First-principles data

PBE run on SiSn [Pmma] finished: cell volume per atom = 27.6 Å³/atom